First-principles data

## Ca₂Zn₂SiAs (P-6m2, no. 187)
DFT-r2SCAN results
B_0: 57 GPa